crystal; symmetry; system; theory; strain-induced change in total energy [meV per atom]; axial stress under uniaxial loading (tensile positive) [GPa]
KNaTeBr6; P312, no. 149; -0.5% axial strain in the [11-20] direction; LDA; 0.024; -0.027